{"compound": "monoclinic C4H12N2NiO6S2", "space_group": "P2_1/c", "method": "r2SCAN+rVV10 shifted to the HSE06 gap", "refractive index at 589 nm (along b)": 1.60, "refractive index at 589 nm (nearly perpendicular to the bc plane)": 1.61, "refractive index at 589 nm (at 5° from c)": 1.62}
{"compound": "rhombohedral NiMn(PO4)2", "space_group": "R3", "method": "r2SCAN+U shifted to the HSE06 gap", "refractive index at 589 nm (across c)": 2.18, "refractive index at 589 nm (along c)": 2.21}
{"compound": "monoclinic Ni2GeF8", "space_group": "C2/m", "method": "r2SCAN+U shifted to the HSE06 gap", "refractive index at 589 nm (along b)": 1.53, "refractive index at 589 nm (at 41° from c)": 1.54, "refractive index at 589 nm (at 41° from a)": 1.54}
{"compound": "trigonal NaLi2CeSb2", "space_group": "P-3m1", "method": "r2SCAN shifted to the HSE06 gap", "refractive index at 589 nm (across c)": 4.40, "refractive index at 589 nm (along c)": 3.26}
{"compound": "triclinic C18H19NO2", "space_group": "P-1", "method": "r2SCAN+rVV10 shifted to the HSE06 gap", "refractive index at 589 nm (at 13° from c)": 1.64, "refractive index at 589 nm (at 21° from a)": 1.86, "refractive index at 589 nm (at 25° from b)": 1.86}
{"compound": "monoclinic C40H16Br2N8O2", "space_group": "C2", "method": "r2SCAN+rVV10 shifted to the HSE06 gap", "refractive index at 589 nm (along b)": 1.51, "refractive index at 589 nm (at 8° from a)": 2.08, "refractive index at 589 nm (nearly perpendicular to the ab plane)": 2.28}
{"compound": "orthorhombic SrAsF5", "space_group": "Pbcm", "method": "r2SCAN shifted to the HSE06 gap", "refractive index at 589 nm (along a)": 1.57, "refractive index at 589 nm (along b)": 1.57, "refractive index at 589 nm (along c)": 1.63}
{"compound": "orthorhombic Li2CaRhF8", "space_group": "Cmmm", "method": "r2SCAN shifted to the HSE06 gap", "refractive index at 589 nm (along a)": 1.56, "refractive index at 589 nm (along b)": 1.70, "refractive index at 589 nm (along c)": 1.60}
{"compound": "Sr2LaTa3O11", "space_group": "Immm", "method": "r2SCAN shifted to the HSE06 gap", "refractive index at 589 nm (along a)": 2.04, "refractive index at 589 nm (along b)": 2.07, "refractive index at 589 nm (along c)": 2.03}
{"compound": "tetragonal Rb2TeI2Br4", "space_group": "I4/mmm", "method": "r2SCAN+rVV10 shifted to the HSE06 gap", "refractive index at 589 nm (across c)": 2.48, "refractive index at 589 nm (along c)": 3.06}
{"compound": "trigonal FeInF6", "space_group": "P-31c", "method": "r2SCAN+U shifted to the HSE06 gap", "refractive index at 589 nm (across c)": 1.54, "refractive index at 589 nm (along c)": 1.56}
{"compound": "GeNTe", "space_group": "C2/m", "method": "r2SCAN+rVV10 shifted to the HSE06 gap", "refractive index at 589 nm (along b)": 1.96, "refractive index at 589 nm (along a)": 2.00, "refractive index at 589 nm (perpendicular to the ab plane)": 3.38}
{"compound": "LaSb3O9", "space_group": "Cmcm", "method": "r2SCAN shifted to the HSE06 gap", "refractive index at 589 nm (along a)": 1.90, "refractive index at 589 nm (along b)": 1.96, "refractive index at 589 nm (along c)": 1.98}
{"compound": "C8H16Cl2O2Pt", "space_group": "C2/c", "method": "r2SCAN+rVV10 shifted to the HSE06 gap", "refractive index at 589 nm (at 10° from c)": 1.69, "refractive index at 589 nm (along b)": 1.76, "refractive index at 589 nm (nearly perpendicular to the bc plane)": 1.82}
{"compound": "monoclinic MnAl2Br2Cl6", "space_group": "C2/m", "method": "r2SCAN+U+rVV10 shifted to the HSE06 gap", "refractive index at 589 nm (along b)": 1.69, "refractive index at 589 nm (along a)": 1.74, "refractive index at 589 nm (perpendicular to the ab plane)": 1.77}
{"compound": "rhombohedral Pb3I4Br2", "space_group": "R-3m", "method": "r2SCAN shifted to the HSE06 gap+SOC", "refractive index at 589 nm (across c)": 2.85, "refractive index at 589 nm (along c)": 2.65}
{"compound": "trigonal Cs3NaAg2H6", "space_group": "P-3m1", "method": "r2SCAN shifted to the HSE06 gap", "refractive index at 589 nm (across c)": 1.89, "refractive index at 589 nm (along c)": 1.85}
{"compound": "Sc2CF2", "space_group": "P-3m1", "method": "r2SCAN+rVV10 shifted to the HSE06 gap", "refractive index at 589 nm (across c)": 3.22, "refractive index at 589 nm (along c)": 2.49}
{"compound": "tetragonal LiAc2CoO6", "space_group": "I4/mmm", "method": "r2SCAN+U shifted to the HSE06 gap", "refractive index at 589 nm (across c)": 3.47, "refractive index at 589 nm (along c)": 3.21}
{"compound": "Tl2MgPu3O12", "space_group": "C2/m", "method": "r2SCAN shifted to the HSE06 gap", "refractive index at 589 nm (at 13° from a)": 2.19, "refractive index at 589 nm (along b)": 2.42, "refractive index at 589 nm (at 43° from c)": 2.48}
{"compound": "α-SrCN2", "space_group": "Pnma", "method": "r2SCAN shifted to the HSE06 gap", "refractive index at 589 nm (along a)": 1.77, "refractive index at 589 nm (along b)": 1.63, "refractive index at 589 nm (along c)": 2.05}
{"compound": "triclinic InV6Se8", "space_group": "P-1", "method": "r2SCAN shifted to the HSE06 gap", "refractive index at 589 nm (at 44° from c)": 3.43, "refractive index at 589 nm (at 14° from b)": 3.87, "refractive index at 589 nm (at 20° from a)": 3.98}
{"compound": "PbC12N4H10Br2", "space_group": "P-1", "method": "r2SCAN+rVV10 shifted to the HSE06 gap", "refractive index at 589 nm (at 37° from a)": 1.73, "refractive index at 589 nm (at 34° from b)": 1.99, "refractive index at 589 nm (at 38° from c)": 2.36}
{"compound": "rhombohedral CdZnIn4O8", "space_group": "R3m", "method": "r2SCAN shifted to the HSE06 gap", "refractive index at 589 nm (across c)": 2.12, "refractive index at 589 nm (along c)": 2.09}
{"compound": "AuS2Br2", "space_group": "P-1", "method": "r2SCAN+rVV10 shifted to the HSE06 gap", "refractive index at 589 nm (at 40° from c)": 1.44, "refractive index at 589 nm (at 52° from a)": 2.06, "refractive index at 589 nm (at 49° from a)": 2.71}
{"compound": "trigonal Rb3BaMg2F9", "space_group": "P-3m1", "method": "r2SCAN shifted to the HSE06 gap", "refractive index at 589 nm (across c)": 1.45, "refractive index at 589 nm (along c)": 1.46}
{"compound": "Sr8CaP6", "space_group": "R-3", "method": "r2SCAN+rVV10 shifted to the HSE06 gap", "refractive index at 589 nm (across c)": 3.66, "refractive index at 589 nm (along c)": 3.12}
{"compound": "RbAs2S4", "space_group": "P-1", "method": "r2SCAN+rVV10 shifted to the HSE06 gap", "refractive index at 589 nm (at 29° from b)": 2.44, "refractive index at 589 nm (at 42° from a)": 3.09, "refractive index at 589 nm (at 32° from c)": 3.23}
{"compound": "rhombohedral Ag2SnCl6", "space_group": "R-3", "method": "r2SCAN+rVV10 shifted to the HSE06 gap", "refractive index at 589 nm (across c)": 1.99, "refractive index at 589 nm (along c)": 1.93}
{"compound": "monoclinic CuInZrS3", "space_group": "P2_1/m", "method": "r2SCAN shifted to the HSE06 gap", "refractive index at 589 nm (at 28° from a)": 3.20, "refractive index at 589 nm (along b)": 3.41, "refractive index at 589 nm (at 51° from c)": 3.60}
{"compound": "orthorhombic BaAg2Se2", "space_group": "Pnma", "method": "r2SCAN+rVV10 shifted to the HSE06 gap", "refractive index at 589 nm (along a)": 3.13, "refractive index at 589 nm (along b)": 2.77, "refractive index at 589 nm (along c)": 3.34}
{"compound": "tetragonal Rb2PbP4O12", "space_group": "I-4", "method": "r2SCAN shifted to the HSE06 gap+SOC", "refractive index at 589 nm (across c)": 1.64, "refractive index at 589 nm (along c)": 1.67}